DFT results

LDA gives the neutral point defect Al_{Ga} (site 1 of 3) in indium gallium aluminum nitride InGa₃Al₂N₆ (Cm, No. 8) (24-atom cell, from the pure elements) (remark: doubtful: it includes the strain energy of another functional's geometry) an E_form of -1.70 eV.